When a Cl atom (in Cl3Ti; bonded to Ti, and to W of the surface) of the adsorbed product of the step TiCl4 → TiCl3* + Cl* on half-monolayer (2×1) phase of O in triply coordinated sites on W(110) (coverage 0.88 per nm²) is calculated with r2SCAN+rVV10 (remark: the product may have lower forms), the bond length Cl-Ti is 2.37 Å, the bond length Cl-W (to the surface) is 2.52 Å and the height above the adsorbate-free surface's top heavy atom is 1.4 Å.
When a carbon atom occupying a tellurium lattice site in ZnTe (charge -2, no free-carrier scattering) is calculated with PBEsol (partly with r2SCAN force constants) + T-matrix and Boltzmann transport (remark: the same calculation in r2SCAN missed its lab check on dopants that give free carriers; the defect's scattering is probably a little low), the threshold defect concentration (lowering the lattice thermal conductivity at 300 K by 10%) is 1.6e+19 cm⁻³ and the threshold defect concentration (lowering the lattice thermal conductivity at 300 K by 50%) is 1.9e+20 cm⁻³.
We ran DFT (PBEsol) on the band of the Si-N stretch of NH2 bonded to Si (2 modes per cell) at the reacting site before the step N-H* + SiH3(NiPr2) → N-SiH3* + HNiPr2 on β-Si3N4(0001) covered with NH2 (6.0 nm⁻²) and NH (6.0 nm⁻²) (1.5 nm² cell) (remark: not checked against measurements; rough, from few k-points) and found that its infrared intensity (per cell, summed over both in-plane directions) is 210 km/mol.
When F-adsorbed Ag(100) (θ = 6.0 F/nm², initially adsorbate-free surface) (1.33 nm² cell) is calculated with r2SCAN+rVV10, the mean Bader charge before the modification (surface Ag bonded to 2 F of the added atoms) is -0.02 e, the mean Bader charge after the modification (surface Ag bonded to 2 F of the added atoms) is 0.32 e, the mean length of the intact back bonds to Ag before the modification (surface Ag bonded to 2 F of the added atoms) is 2.870 Å and the mean length of the intact back bonds to Ag after the modification (surface Ag bonded to 2 F of the added atoms) is 2.879 Å.
We ran HSE06-D3//r2SCAN+rVV10 on SiF4 on a free-standing WS2 monolayer (coverage 0.72 per nm², intact) (remark: not checked against measurements) and found that its adsorption energy (negative if bound) is -0.34 eV.
When a vanadium atom occupying an aluminum lattice site in Ni2Al3 (P-3m1, #164) (the lowest of the inequivalent sites, rich limits set by the pure elements or spontaneous vacancies, ignoring other compounds) is calculated with PBEsol on r2SCAN geometries (remark: not checked against measurements), the solution energy (Ni-rich, V from bulk V) is 0.65 eV and the solution energy (Al-rich, V from bulk V) is 1.69 eV.
We ran HSE06 hybrid DFT on a C vacancy near the interface of SiO2 on the polar faces of 4H-SiC (model 3) (1.2 Å into the 4H-SiC from interface 1, the Si face, (0001), of 4H-SiC against SiO2, at a site bonded to 4 Si) (remark: one site in one model; shallow levels aren't counted; the defect moves or rebonds away from this site) and found that its stable charge with the Fermi level at the VBM of 4H-SiC is 2 e and its stable charge with the Fermi level at the CBM of 4H-SiC is -2 e.
We ran DD-PBE0 on fluorine incorporated in place of oxygen in an amorphous oxide of In, Ga and Zn in the atomic ratio 1:2:1 (at an O site originally bonded to Ga at 1.84 Å, Ga at 1.93 Å, In at 2.10 Å, Zn at 2.30 Å) (remark: a learned potential made the glass; not checked against measurements; one site in one model) and found that its Fermi level, counted upwards from the conduction band minimum, at which the ion takes two electrons and parts into a neutral O vacancy and a distant ion (charge +1) is -0.18 eV.